Computed values

crystal; symmetry; system; method; remark; result; experimental value
MgTi; P4/nmm; -; GAM; -; average DOS within approximately ±0.2 eV of the Fermi level 0.600 states/eV per atom; -
Al3CuNiPt; P3m1; +2.4% uniaxial strain parallel to [1-100]; PBEsol; -; "λe-ph 0.357; conduction-electron mean free path at room temperature 14.52 nm"; -
AlHf4N2Te; P-6m2; -; LDA; -; average DOS within approximately ±0.2 eV of the Fermi level 0.389 states/eV per atom; -
GeBi4Te7; P-3m1; ε_biax = -1% in the (0001) plane; M06; -; theoretical band gap 1.74 eV; unstrained GeBi4Te7 (P-3m1): band gap 0.21 eV (electrical resistivity)
Ba4AsSe2F; P2/m; -; HSE06; -; theoretical smallest direct gap 1.362 eV; -
HfTiIn; P4/nmm; -; HISS; without LO-TO splitting; highest optical phonon frequency at Γ 197 cm⁻¹; -
Co3RuPd4Si4; I-42m; -; BEEF-vdW; doubtful: it includes the strain energy of another functional's geometry; E_mix (ref. CoPdSi and RuPdSi, both P4/nmm) 4.278 meV per atom; -
ordered K0.5Rb0.5TlO; Cm; ε_biax = -1.6% in the (010) plane; r2SCAN; -; atomic volume 24.1 Å3/atom; -
ordered Mo2CSi0.5Ge0.5; P-6m2; -; HSE06; -; formation enthalpy -0.10 eV per atom; -
Sr5AsP7; Cm; -; mTASK; -; me* 0.64 mₑ; -
K2GeH6; Fm-3m; -; PBEsol; -; lowest zone-center optical phonon frequency (negative if imaginary) 128.1 cm⁻¹; -
α-SnWO4; -; ε_biax = +0.75% in the (100) plane; HSE06; -; lowest zone-center optical phonon frequency (negative if imaginary) -35.28 cm⁻¹; -